Simulation summary

Compound	Symmetry	Theory	Result
AgCuSF6	P1	r2SCAN+rVV10	theoretical band gap 0.4 eV
HgCo4Te4	I4/mmm	r2SCAN+rVV10	energy of formation 0.0 eV per atom